Calculated properties

| Formula | Symmetry | System | Theory | Result |
|---|---|---|---|---|
| HfTiVSe₆ | - | neutral Vac_Se (next to 1 Hf and 2 Ti) in a sheet, supercell of 27 atoms | DFT (r2SCAN) | density of states within about 0.4 eV of the Fermi level 0.255 states/eV per atom; spin polarisation near the Fermi level 77.72 %; net spin moment of the cell 5 μB; largest spin moment on one atom 1.663 μB |
| BaMg₆Ga₄ | P6̄m2, hexagonal | - | SCAN+rVV10 | density of states within about 0.4 eV of the Fermi level 0.315 states/eV per atom |
| RuIr2Si2 | P-3m1 | Au substituting for Ir, 1 in 12 | DFT-PBEsol | density of states within about 0.4 eV of the Fermi level 0.467 states/eV per atom |
| Mo8P5 | Pm | Sb substituting for P (site 3 of 5), 1 in 10 | r²SCAN+SOC | density of states within about 0.4 eV of the Fermi level 0.590 states/eV per atom |
| hexagonal TaSi₂ | - | - | DFT-PBEsol | density of states within about 0.4 eV of the Fermi level 0.305 states/eV per atom |
| Ta4Mo5 | Fmmm | - | DFT (LDA) | density of states within about 0.4 eV of the Fermi level 0.616 states/eV per atom |
| L10 AuCu | P4/mmm, tetragonal | Ag_Au, site fraction 1/16 | DFT (r2SCAN) | density of states within about 0.4 eV of the Fermi level 0.262 states/eV per atom |
| L12 Au₃Cu | - | Cd_Au, site fraction 1/24 | AM05 | density of states within about 0.4 eV of the Fermi level 0.301 states/eV per atom |